crystal; space group; case; theory; remark; result
α-Ca; -; r2SCAN structure; HSE06; -; resistivity–mean free path product, constant-λ approximation 12.9 ×10⁻¹⁶ Ω m²
LuAu3Al7; #167; r2SCAN structure; HSE06; -; "(ρ₀λ)_a, constant mean free path 22.6 ×10⁻¹⁶ Ω m²; resistivity–mean free path product for transport along c, constant-λ approximation 51.0 ×10⁻¹⁶ Ω m²; ρ·λ (constant-MFP model, with ρ taken as 3/Tr σ) 27.8 ×10⁻¹⁶ Ω m²"
antiperovskite Sc3AlC; #221; r2SCAN structure; HSE06; its Fermi surface is small, so slight doping could change this greatly; resistivity–mean free path product, constant-λ approximation 162 ×10⁻¹⁶ Ω m²
A15 Mo3Ge; Pm-3n; -; r²SCAN; not checked against measurements; resistivity–mean free path product, constant-λ approximation 9.41 ×10⁻¹⁶ Ω m²
YAlSi; #63; r2SCAN structure, axes a < c < b; PBEsol; -; "(ρ₀λ)_a, constant mean free path 13.3 ×10⁻¹⁶ Ω m²; ρλ along the b axis at constant λ 33.0 ×10⁻¹⁶ Ω m²; resistivity–mean free path product for transport along c, constant-λ approximation 20.1 ×10⁻¹⁶ Ω m²; ρ·λ (constant-MFP model, with ρ taken as 3/Tr σ) 19.3 ×10⁻¹⁶ Ω m²"
L12 TiPd3; -; r2SCAN structure; r²SCAN with spin–orbit coupling; -; resistivity–mean free path product, constant-λ approximation 31.8 ×10⁻¹⁶ Ω m²
211 MAX phase Nb2AlC; -; r2SCAN structure; LAK; -; "(ρ₀λ)_a, constant mean free path 10.0 ×10⁻¹⁶ Ω m²; resistivity–mean free path product for transport along c, constant-λ approximation 43.5 ×10⁻¹⁶ Ω m²; ρ·λ (constant-MFP model, with ρ taken as 3/Tr σ) 13.5 ×10⁻¹⁶ Ω m²"
Ti3Pt5; Ibam; r2SCAN structure, axes a < c < b; HSE06; -; "(ρ₀λ)_a, constant mean free path 16.9 ×10⁻¹⁶ Ω m²; ρλ along the b axis at constant λ 24.2 ×10⁻¹⁶ Ω m²; resistivity–mean free path product for transport along c, constant-λ approximation 23.4 ×10⁻¹⁶ Ω m²; ρ·λ (constant-MFP model, with ρ taken as 3/Tr σ) 21.0 ×10⁻¹⁶ Ω m²"
Hf5CuPb3; #193; r2SCAN structure; r²SCAN; -; "(ρ₀λ)_a, constant mean free path 37.8 ×10⁻¹⁶ Ω m²; resistivity–mean free path product for transport along c, constant-λ approximation 9.68 ×10⁻¹⁶ Ω m²; ρ·λ (constant-MFP model, with ρ taken as 3/Tr σ) 19.2 ×10⁻¹⁶ Ω m²"
Li2PdGa; F-43m; -; HSE06; not checked against measurements; resistivity–mean free path product, constant-λ approximation 8.19 ×10⁻¹⁶ Ω m²
YAl; #221; r2SCAN structure; LAK; -; resistivity–mean free path product, constant-λ approximation 25.3 ×10⁻¹⁶ Ω m²
LiRhIn2; #225; -; PBEsol; not checked against measurements; resistivity–mean free path product, constant-λ approximation 9.36 ×10⁻¹⁶ Ω m²
C40 NbSi2; #180; r2SCAN structure; PBEsol; -; "(ρ₀λ)_a, constant mean free path 20.2 ×10⁻¹⁶ Ω m²; resistivity–mean free path product for transport along c, constant-λ approximation 19.4 ×10⁻¹⁶ Ω m²; ρ·λ (constant-MFP model, with ρ taken as 3/Tr σ) 20.0 ×10⁻¹⁶ Ω m²"
YBi2Cu2O4Se2; #139; r2SCAN structure; LAK; -; "(ρ₀λ)_a, constant mean free path 33.0 ×10⁻¹⁶ Ω m²; resistivity–mean free path product for transport along c, constant-λ approximation 1850 ×10⁻¹⁶ Ω m²; ρ·λ (constant-MFP model, with ρ taken as 3/Tr σ) 49.1 ×10⁻¹⁶ Ω m²"
Cr3Si-type Zr3Hg; -; r2SCAN structure; HSE06; -; resistivity–mean free path product, constant-λ approximation 17.4 ×10⁻¹⁶ Ω m²
HfPtAl; P-62m; r2SCAN structure; r²SCAN with spin–orbit coupling; -; "(ρ₀λ)_a, constant mean free path 31.2 ×10⁻¹⁶ Ω m²; resistivity–mean free path product for transport along c, constant-λ approximation 9.36 ×10⁻¹⁶ Ω m²; ρ·λ (constant-MFP model, with ρ taken as 3/Tr σ) 17.6 ×10⁻¹⁶ Ω m²"